Calculated properties

When MgZnO2 (Pmc21) with In on 12.5% of the Zn sites (2.6×10²¹ cm⁻³) (ordered alloy, periodic array of neutral dopants, at the undoped r2SCAN lattice) is calculated with r2SCAN (remark: not checked against measurements), the (E_F − E_CBM)_SOC − (E_F − E_CBM)_noSOC for the rigid-band pristine host with the same number of electrons is -0.001 eV. We ran r²SCAN+rVV10 on rev-vdW-DF2 geometries on an ordered monolayer of the carboxylic acid C7H6O2 (R-COOH → RCOO* + ½ H2, R = phenyl) on bare θ-TaN(0001), ending in Ta (2-molecule cell, 3.84 molecules/nm²) (remark: not checked against measurements; the uncoated surface has a lower, rebuilt form; a carboxylate has bent over, and binds through its carbon too; a ring has leant over, and binds through its carbons) and found that its reaction energy per molecule relative to the uncoated surface and gas-phase molecules (negative = favorable) is -3.85 eV. When the band of the antisymmetric Si-C stretch of CH3 bonded to Si (mixed with the rock of CH3 bonded to Si; one mode per cell) at the reacting site after the step O-H* + SiMe3(NMe2) → O-SiMe3* + HNMe2 on β-Si3N4(0001) with OH and NH coverages of 6.0 and 6.0 nm⁻² (1.5 nm² per periodic cell) is calculated with r²SCAN+rVV10 (remark: the product may have lower forms), the mean bond distance of the stretching bonds is 1.859 Å, the axial component of the bond's Cartesian interatomic force constant is 15.3 eV/Å² and the portion of the band attributable to the stated motion is 46 %. We ran r²SCAN+rVV10 on (Ca, Zr) co-doped layered hexagonal GaN with 16.7% Ca and 16.7% Zr on the cation sites, layers held flat (epitaxial constraint: wurtzite-phase (0001), biaxial strain -2%, single quasirandom configuration, Ga32Ca8Zr8N48) and found that its Q_Bader(Ga), mean is 1.62 e, its Q_Bader(Ca), mean is 1.43 e, its Q_Bader(Zr), mean is 2.32 e and its Q_Bader(N), mean is -1.70 e. We ran r²SCAN+rVV10 on the band of the torsion of CH3 bonded to N (mixed with the skeletal bend at Hf bonded to three N and two O; rock of CH3 bonded to N; 2 modes per cell) at the reacting site after the step B-O-H* + Hf(NMe2)4 → B-O-Hf(NMe2)3* + HNMe2 (earlier: BCl3 binds at O-H and loses Cl as HCl, then H2O replaces the grafted group's Cl with OH, releasing HCl (twice)) on α-cristobalite SiO2(101) slab bearing 4.9 single silanols (≡Si-OH) per square nanometer of surface (1.6 nm² per periodic cell) (remark: such values missed their lab check in r2SCAN+rVV10; the product may have lower forms; less sure, as it couples to atoms that were held) and found that its intensity-weighted centroid of the harmonic frequencies is 332 cm-1 and its harmonic freq. (deuterated, H → D) is 286 cm-1. We ran r²SCAN+rVV10//rev-vdW-DF2 on the elementary step NH3* + * → NH2* + H* on Mo5Si3(110) with Si termination (remark: the same calculation in rev-vdW-DF2 missed its lab check) and found that its reaction barrier measured from the adsorbed reactant is 0.93 eV and its saddle-point energy with respect to the gaseous reactant is -0.08 eV. When N trapped at a vacancy of Al in Ni2Al3 (space group P-3m1) (the lowest of the inequivalent Al sites) is calculated with RPBE on rescaled r²SCAN geometries (remark: not checked against measurements; the lowest interstitial has a host atom off its site, which may take a high barrier to reach; in the undisturbed crystal it would dissolve less, bind to vacancies more strongly and perhaps move faster; includes the vacancy's move to another kind of site), the log₁₀ c_v for 50% N trapping at 100 °C (c_v in vacancies per host atom) is -10.5, the log₁₀ c_v for 50% N trapping at 400 °C (c_v in vacancies per host atom) is -5.7 and the log₁₀ c_v for 50% N trapping at 800 °C (c_v in vacancies per host atom) is -3.4. We ran r²SCAN+rVV10 on rescaled r²SCAN geometries on P migration by the interstitial mechanism in W (space group Pm-3n) (remark: not checked against measurements) and found that its classical energy barrier to three-dimensional migration (no ZPE) is 0.45 eV and its migration energy E_m for three-dimensional diffusion including r2SCAN ZPE is 0.42 eV. We ran rev-vdW-DF2 on CF-for-S substitution in a suspended 2H-WS2 monolayer (remark: such values missed their lab check) and found that its E(0/−) - E_VBM is 0.55 eV, its E_CBM - E(0/−) is 1.32 eV and its defect level ε(0/-1) with respect to the vacuum level is -5.38 eV. We ran HSE06 ΔSCF on r²SCAN geometries on the metal atom (of those within 4 Å) whose 1s level changes most at interstitial H (charge +1) in amorphous indium zinc oxide with an atomic In:Zn ratio of 1:3 (remark: not checked against measurements; a learned potential made the glass; without the cell's charged background, about 0.2 eV higher per unit of positive charge; some sites include a lasting rearrangement of the glass) and found that its ΔE_B(Zn 2p) relative to the Zn average in the defect-free film (minimum of 25 Zn sites) is -0.35 eV, its Zn 2p core-level binding energy shift relative to the Zn average in the defect-free film (maximum over 25 sites where the atom is Zn) is 1.02 eV, its Zn 2p BE shift vs. the defect-free film's Zn mean (average of the 5 sites with 3 O as bonded neighbors) is 0.64 eV and its Zn 2p BE shift vs. the defect-free film's Zn mean (average of the 20 sites with 4 O as bonded neighbors) is 0.16 eV. We ran r2SCAN on substitutional bismuth on an tantalum site in a-Ru37Ta37N26 (site average) (remark: not checked against measurements; a learned potential made the glass; only 2 sites gave a value; sites were chosen for an easy hop of the host's atom) and found that its barrier to jump into a neighbouring Ta vacancy is 0.77 eV. We ran HISS on a N interstitial in HfZrO4 (space group Pc) (spin state with total moment 0 μB for defect charge +5 and 1 μB for defect charge +4, metastable form of the defect at charge +4) (remark: one charge is never the lowest (negative U); an unsure charge correction; the carrier changes its orbital on the way; one vibration describes it poorly; a lower structure may be missing; the host also self-traps holes; such barriers missed their lab check, and real ones can be far lower) and found that its classical hole trapping barrier from configuration-coordinate potential energy curves, defect charge +4 before capture is 0.18 eV. We ran HSE06 on free-standing 2H-MoTe2 monolayer with an Mn interstitial inside the layer (remark: not checked against measurements) and found that its binding energy of the free neutral atom to the sheet (positive if bound) is 1.07 eV. We ran HISS + transition-state theory with r²SCAN prefactors on V_O in a-In-Ga-Zn-O (In:Ga:Zn = 2:1:3) (simulation cell of 162 atoms, sample ID 1) (remark: a learned potential made the glass; not checked against measurements; corrected for the glass's own relaxation) and found that its common logarithm of the pre-exponential diffusion constant D₀ in cm² s⁻¹, charge state +2, 100 to 400 °C is -0.8. We ran r2SCAN on Cd diffusion by exchange with a vacancy in W2C (space group P-31m) (substituting for W, as a complex with a vacant W site) and found that its Q_Bader(Cd), lowest-energy state is 0.51 e, its m_Cd, lowest-energy state is 0 μ_B, its ΔV_rel (ground state) is -1.0 Å³, its shortest Cd-C distance in the lowest-energy state is 2.35 Å and its shortest Cd-W distance in the lowest-energy state is 2.73 Å. When the recoil ejection of F from the surface of H/Si(100)-(2×1) (1 H per dimer atom) + HF (3.4 nm⁻²) (kick along the outward normal to the F atom, which has 1 F-Si bond to the surface and is outermost, 1.18 nm² cell at 0 K, one trajectory after a recoil of 5.929 eV, the departing fragment being the kicked atoms with any ligands that hung on them, less any that have broken away) is calculated with r²SCAN molecular dynamics (remark: may be off, as the trajectory didn't conserve energy well), the highest inward force on the departing fragment is 4.55 eV/Å and the rise of the departing fragment at the greatest force is 1.64 Å. When Si-Si scission by HF(aq) (Si model cluster: SiH(SiH3)2-SiH3) (2 additional explicit waters, etchant concentration 1 mol/L, associative mechanism, alternative to the lowest-energy path located) is calculated with PBE0-D3(BJ)/SMD//B3LYP-D4 (remark: this method missed its lab check), the free energy of activation ΔG_act (25 °C, max. rise from reactants or any prior minimum) is 138.7 kJ mol⁻¹. When Ti replacing B in c-BN (charge 0, spin 1/2, about D2d symmetry, nucleus: Ti with 4 N at 1.85 Å, part of the defect and with the most spin) is calculated with r²SCAN on HSE06 geometries (remark: not checked against measurements), the ⁴⁷Ti quadrupolar coupling constant is 37.7 MHz. When a Ga atom (bonded to 4 O; 3.87 Å from the defect) at interstitial H (charge -1; as H on metal; nearest metals Zn at 1.5 Å, Zn at 2.0 Å, Zn at 2.7 Å, Zn at 2.8 Å and Zn at 3.0 Å) in amorphous gallium zinc oxide with an atomic Ga:Zn ratio of 1:5 is calculated with HSE06 on r²SCAN geometries (remark: such values missed their lab check; a learned potential made the glass; usually not the lowest form at this charge; the sign means little, as η is near 1), the ⁷¹Ga quadrupole coupling constant (C_Q) is 14.1 MHz. We ran r2SCAN on a Ga vacancy near the interface of SiO2 on the polar faces of GaN (6.0 Å into the GaN from interface 1, the Ga face, (0001), of GaN against SiO2, at a site bonded to 4 N) (remark: one site in one model; the defect moves or rebonds away from this site; not converged with the cell's size; an unsure charge correction; the same calculation in HSE06 missed its lab check) and found that its effective correlation energy U_eff at charge state +3 is 0.94 eV and its effective correlation energy U_eff at charge state +2 is -0.33 eV. When [La(C3H2O4)2(H2O)7]- (solvent: water) (tricapped trigonal prismatic, singlet, ligand bound by 2 carboxyl O; ligand, in any protonation state: malonate) is calculated with B3LYP-D4/C-PCM with no outer waters, the highest harmonic vibrational frequency is 3821 cm-1. When Au replacing Zr in baddeleyite (ZrO2) (spin state with total moment 1 μB for defect charge -2 and 0 μB for defect charge -3, metastable form of the defect at charge -2) is calculated with r2SCAN (remark: it has rearranged away from the named sites; such energies were too low in their lab check), the E_em for electron capture at q = -2 (vertical, if radiative) is 0.36 eV and the vertical photoionisation energy for electron release from charge state -3 is 3.38 eV. When an In atom (with a share of the trapped electrons; neighbours O at 2.17, 2.18, 2.50 and 2.53 Å; nearest metal Zn at 2.66 Å; 1.79 Å from the defect) at an O vacancy holding one H (charge -1; as H on metal; the missing O was bonded to 1 In and 3 Zn; nearest metals Zn at 1.7 Å, In at 1.8 Å, Zn at 2.2 Å, Zn at 2.5 Å and Zn at 3.5 Å) in amorphous 1:1:2 indium-gallium-zinc oxide is calculated with r²SCAN ΔSCF (remark: not checked against measurements; a learned potential made the glass; it may ionize in a larger cell; metals trap two of the electrons, and in HSE06 such forms are almost never as stable as charge +1; without the cell's charged background, about 0.2 eV higher per unit of positive charge), the In 3d chemical shift in binding energy, referenced to the average of all In sites in the defect-free film is -0.81 eV. When an ordered monolayer of the thiol C12H26S (R-SH → RS* + ½ H2, R = dodecyl) on unmodified palladium (111) (1-molecule cell, 3.81 molecules/nm²) is calculated with optB88-vdW on rev-vdW-DF2 geometries (remark: not checked against measurements; r2SCAN+rVV10's magnetism here may be an artefact), the reaction energy per molecule relative to the uncoated surface and gas-phase molecules (negative = favorable) is -2.95 eV.